Calculated properties

Crystal, Symmetry, Method, Result, measured
HfTa9Nb2C6, P31m, r2SCAN, shear modulus of elasticity 147 GPa; E-modulus 370 GPa, -
SnTiRu2, I4/mmm, r²SCAN+rVV10, shear modulus of elasticity 125 GPa; E-modulus 317 GPa, -
NbHfSr2O6, P2_1/c, r²SCAN+rVV10, shear modulus of elasticity 71 GPa; E-modulus 187 GPa, -
ThAl2Ba3O8, P2_1, PBEsol, shear modulus of elasticity 45 GPa; E-modulus 114 GPa, -
PbNiCe, F-43m, r2SCAN, shear modulus of elasticity 44 GPa; E-modulus 112 GPa, -
V3CrCoB4, Cm, r2SCAN, shear modulus of elasticity 222 GPa; E-modulus 533 GPa, -
Ta2HfMg3La4Ba2O18, P2_1/c, r2SCAN, shear modulus of elasticity 81 GPa; E-modulus 206 GPa, -
In4TeSe2, Pnnm, r²SCAN+rVV10, shear modulus of elasticity 16 GPa; E-modulus 40 GPa, -
Zn4Si10O23F2, C2, r2SCAN, shear modulus of elasticity 27 GPa; E-modulus 67 GPa, -
Sc4Zr2SiS5, C2/m, r2SCAN, shear modulus of elasticity 60 GPa; E-modulus 152 GPa, -
Sr2GeMoO6, P4/mmm, r²SCAN+rVV10, shear modulus of elasticity 107 GPa; E-modulus 269 GPa, -
MgIn3Sb3Te, R3m, r²SCAN+rVV10, shear modulus of elasticity 18 GPa; E-modulus 48 GPa, -
CuCs3SiTe3Se, Cm, r2SCAN, shear modulus of elasticity 7 GPa; E-modulus 18 GPa, -
Ta3CuO8, P2_1/c, r2SCAN, shear modulus of elasticity 63 GPa; E-modulus 164 GPa, -
MgLiSb, P4/nmm, r²SCAN+rVV10, shear modulus of elasticity 14 GPa; E-modulus 36 GPa, -
Ni4CuO5, C2/m, r²SCAN+U, shear modulus of elasticity 93 GPa; E-modulus 242 GPa, -
BeInAsTe, R3m, r²SCAN+rVV10, shear modulus of elasticity 31 GPa; E-modulus 80 GPa, -
Ti3P2Se, P6_3/mmc, r2SCAN, shear modulus of elasticity 85 GPa; E-modulus 209 GPa, -
antiperovskite HgMn3N, -, r2SCAN, shear modulus of elasticity 62 GPa; E-modulus 156 GPa, -
MoZrPbO6, R3m, r2SCAN, shear modulus of elasticity 43 GPa; E-modulus 114 GPa, -
Pb2MgMn2Se3Br4, C2/m, r²SCAN+U+rVV10, shear modulus of elasticity 20 GPa; E-modulus 51 GPa, -
WCu2S4, P-42c, r²SCAN+rVV10, shear modulus of elasticity 17 GPa; E-modulus 43 GPa, -
Mo2FeO4, I4_1/amd, r²SCAN+U, shear modulus of elasticity 41 GPa; E-modulus 113 GPa, -
Li2TeO3, P-1, r²SCAN+D4, shear modulus of elasticity 21 GPa; E-modulus 50 GPa, -
Al2BiLaO6, R3, r2SCAN, shear modulus of elasticity 109 GPa; E-modulus 271 GPa, -
Mg2Si3O8, C2/m, r2SCAN, shear modulus of elasticity 86.4 GPa; E-modulus 226 GPa, -
YSr2N2, P-3m1, r2SCAN, shear modulus of elasticity 18 GPa; E-modulus 48 GPa, -
Si2ON2, Aea2, r2SCAN, shear modulus of elasticity 106 GPa; E-modulus 266 GPa, "Si2ON2 (Cmc21): shear modulus 92 GPa (ceramic, hot-pressed), Young's modulus 220 GPa (ceramic, hot-pressed)"
BiBO3, Cc, r2SCAN, shear modulus of elasticity 39 GPa; E-modulus 100 GPa, -
CaLiPO4, P6_3, r2SCAN, shear modulus of elasticity 43 GPa; E-modulus 109 GPa, -
PbP2N4, Ama2, r2SCAN, shear modulus of elasticity 85 GPa, -
NbCu3, P4/nmm, r2SCAN, shear modulus of elasticity 45 GPa; E-modulus 124 GPa, -